[r2SCAN] Ta3MgC in Pm-3m, #221: mass per unit volume = 11.95 g/cm3, mean nearest-neighbour distance = 2.338 Å, cell length a = 4.317 Å, average distance from the Ta site to its 2 nearest neighbors = 2.159 Å
[r2SCAN] NbBiPb2O6 in P4/mmm, #123: mass per unit volume = 8.860 g/cm3, mean nearest-neighbour distance = 2.235 Å, cell length a = 4.243 Å, c = 8.455 Å, average distance from the Bi site to its 6 nearest neighbors = 2.184 Å
[HSE06] CdCaNaSb in F-43m, #216: mass per unit volume = 4.468 g/cm3, mean nearest-neighbour distance = 3.298 Å, cell length a = 7.617 Å, average distance from the Sb site to its 8 nearest neighbors = 3.298 Å
[r2SCAN] Be2HgCd2S5 in R3m, #160: mass per unit volume = 4.818 g/cm3, mean nearest-neighbour distance = 2.276 Å, cell length a = 3.832 Å, c = 49.09 Å, average distance from the Be site to its 4 nearest neighbors = 2.240 Å
[r2SCAN+D3(BJ)] P2Te5 in C2/m, #12: mass per unit volume = 5.640 g/cm3, mean nearest-neighbour distance = 2.611 Å, cell length a = 14.09 Å, unit cell dimension b = 3.919 Å, c = 8.388 Å, conventional unit cell angle β = 117.2 deg
[r2SCAN] AlCaSi in I41md, #109: mass per unit volume = 2.393 g/cm3, mean nearest-neighbour distance = 2.696 Å, cell length a = 4.247 Å, c = 14.64 Å, average distance from the Ca site to its 12 nearest neighbors = 3.239 Å
[r2SCAN] AuCu2PSe4 in I-42m: mass per unit volume = 6.448 g/cm3, mean nearest-neighbour distance = 2.350 Å, cell length a = 5.710 Å, c = 10.60 Å, average distance from the Au site to its 4 nearest neighbors = 2.607 Å
[r2SCAN] In2PBi in I-42d, #122: mass per unit volume = 6.204 g/cm3, mean nearest-neighbour distance = 2.664 Å, cell length a = 6.342 Å, c = 12.50 Å, average distance from P to its 4 nearest neighbors = 2.586 Å
[r2SCAN] ZnAgSrGe2 in I-4m2, #119: mass per unit volume = 6.471 g/cm3, mean nearest-neighbour distance = 2.723 Å, cell length a = 4.379 Å, c = 10.87 Å, average distance from the Zn site to its 4 nearest neighbors = 2.635 Å
[PBEsol] C15 Co2Yb, +3% equibiaxial strain in (001): mass per unit volume = 10.99 g/cm3, strain perpendicular to the (001) plane = -3.566 %
[PBEsol] CdCN2 in I-42d: mass per unit volume = 3.807 g/cm3, mean nearest-neighbour distance = 1.468 Å, cell length a = 9.714 Å, c = 5.637 Å, average distance from the Cd site to its 4 nearest neighbors = 2.201 Å
[r2SCAN] La2Te3 in R-3c, #167: mass per unit volume = 5.264 g/cm3, mean nearest-neighbour distance = 3.211 Å, cell length a = 8.151 Å, c = 21.73 Å, average distance from the La site to its 6 nearest neighbors = 3.239 Å [observed: La2Te3 (Th3P4-defect structure, I-43d): density = 6.6 g/cm³]